Calculated properties

r2SCAN on HSE06 geometries gives Pd on Ti's site in rutile TiO2 [P42/mnm] (charge +2, spin 1, about Cs symmetry, nucleus: Ti with 6 O at 1.81 to 2.14 Å, 2.14 Å from the atom with the most spin) (remark: hardly checked against measurements for such a metal; a lower, rearranged state exists; in a test radical the isotropic part was over 25% off the all-electron value) a ⁴⁷Ti isotropic hyperfine coupling constant of 3.59 MHz and a ⁴⁷Ti anisotropic hyperfine coupling b (A∥ = a + 2b) of -0.04 MHz. r2SCAN on HSE06 geometries gives a titanium–yttrium defect pair (Ti_Hf–Y_Hf) in tetragonal HfSiO4 [I4_1/amd] (charge 0, spin 1/2, about C1 symmetry, nucleus: Ti with 8 O at 1.96 to 2.57 Å, part of the defect, 2.18 Å from the atom with the most spin) (remark: transition-metal guests' couplings missed their lab check; in a test radical the isotropic part was over 25% off the all-electron value) a ⁴⁷Ti isotropic hyperfine coupling constant of 4.88 MHz and a ⁴⁷Ti anisotropic hyperfine coupling b (A∥ = a + 2b) of 0.17 MHz. HSE gives a silicon–titanium defect pair (Si_Hf–Ti_Hf) in ferroelectric orthorhombic HfO2 (charge +1, spin 1/2, about C1 symmetry, nucleus: Ti with 6 O at 1.84 to 2.24 Å, part of the defect, 5.13 Å from the atom with the most spin) (remark: transition-metal guests' couplings missed their lab check; a lower, rearranged state exists; the electron may be partly the host's own) a ⁴⁷Ti isotropic hyperfine coupling constant of 0.01 MHz and a ⁴⁷Ti anisotropic hyperfine coupling b (A∥ = a + 2b) of -0.04 MHz.